Mo4Ag (I4/m) / PET-OMat-S (machine-learned potential) / enthalpy of formation 0.3 eV/atom
In3AsS3 (Cm) / r2SCAN meta-GGA / enthalpy of formation -0.6 eV/atom
Pt2Co4AlGa5 (I4/mmm) / optPBE-vdW / enthalpy of formation -0.4 eV/atom
potassium hexafluoroiridate(V) (KIrF6) (R-3m) / LAK (remark: doubtful: it includes the strain energy of another functional's geometry) / enthalpy of formation -2.2 eV/atom
Ge2SeTe (I-42d) / PET-OMat-S (machine-learned potential) / enthalpy of formation 0.1 eV/atom
SbSe5 (P2/m) / GGA-PBEsol / enthalpy of formation 0.0 eV/atom
Pb2SrS3 (Immm) / PET-MAD-S 1.6 (machine-learned potential) / enthalpy of formation -1.3 eV/atom
Al2Ge2O7 (C2/m) / r2SCAN+D3(BJ) / enthalpy of formation -2.4 eV/atom
Tl2SnTe (I-42d) / GGA-PBEsol / enthalpy of formation 0.1 eV/atom
NbTiN2 (Pmc21) / DFT-LDA (remark: doubtful: it includes the strain energy of another functional's geometry) / enthalpy of formation -1.9 eV/atom
In2Se5 (I4/m) / MACE-MPA-0 (machine-learned potential) / enthalpy of formation -0.3 eV/atom
KMgRhCl6 (P312) / GGA-PBEsol / enthalpy of formation -1.4 eV/atom
CaB2C2 (Pnnm) / r2SCAN meta-GGA / enthalpy of formation -0.3 eV/atom
BaYLiAg (I4/mmm) / GGA-PBEsol / enthalpy of formation -0.1 eV/atom
MgTiRhGa (F-43m) / GGA-PBEsol / enthalpy of formation -0.5 eV/atom
Ba2CoO3 (Immm) / DFT-LDA (remark: doubtful: it includes the strain energy of another functional's geometry) / enthalpy of formation -2.4 eV/atom
Rh3Ag (Cmmm) / rev-vdW-DF2 (remark: doubtful: it includes the strain energy of another functional's geometry) / enthalpy of formation 0.3 eV/atom
Ag2ZnBr4 (I-4) / optB88-vdW / enthalpy of formation -0.8 eV/atom
HfTiTe6 (Pm) / DFT-LDA (remark: doubtful: it includes the strain energy of another functional's geometry) / enthalpy of formation -0.6 eV/atom
Ca2SbBr (P4/mmm) / SOGGA / enthalpy of formation -1.4 eV/atom
Y6Pd2LiHg3 (I4mm) / r2SCAN+SOC / enthalpy of formation -0.7 eV/atom
MoAg8 (I4/mmm) / SevenNet-l3i5 (machine-learned potential) / enthalpy of formation 0.2 eV/atom
YAuNiGe2 (I-4m2) / WC (remark: doubtful: it includes the strain energy of another functional's geometry) / enthalpy of formation -0.6 eV/atom
YNi4Sn (Cmmm) / rSCAN (remark: doubtful: it includes the strain energy of another functional's geometry) / enthalpy of formation -0.4 eV/atom